DFT results

Within r2SCAN, BaSr2Ca15 (space group C2/m, no. 12) is found to have a mean separation ⟨d⟩ between strontium and its 12 closest neighbors of 4.007 Å and a mean separation ⟨d⟩ between barium and its 12 closest neighbors of 4.047 Å. Ba2SrPbTi4O12 (space group Cm, no. 8) was studied in PBE, where its mean separation ⟨d⟩ between strontium and its 12 closest neighbors equals 2.828 Å and its mean separation ⟨d⟩ between lead and its 12 closest neighbors equals 2.853 Å.